Computed values

When ZrCoAl$_{5}$ (P4/mmm) is calculated with DFT-PBEsol, the net moment is 0.00 μB/atom.
When Ca$_{2}$BCF$_{3}$ (Pcca) is calculated with r²SCAN+rVV10, the net moment is 0.00 μB/atom.
When CaLuRuH$_{6}$ (F$\bar{4}$3m) is calculated with DFT-r2SCAN, the net moment is 0.00 μB/atom.
We ran r²SCAN+rVV10 on Pb$_{2}$CdSn$_{2}$Te$_{5}$ (R$\bar{3}$m) and found that its net moment is 0.00 μB/atom.
We ran DFT-PBEsol on Mg$_{2}$SbI (I$\bar{4}$2d) and found that its net moment is 0.00 μB/atom.
When HgZnPO$_{4}$ (P$\bar{1}$) is calculated with DFT-r2SCAN, the net moment is 0.00 μB/atom.
When SrPb3Ti4O12 (I4mm) is calculated with DFT-HSE06, the net moment is 0.00 μB/atom.
We ran DFT-r2SCAN on 1T-Ta$_{2}$CS$_{2}$ and found that its net moment is 0.00 μB/atom.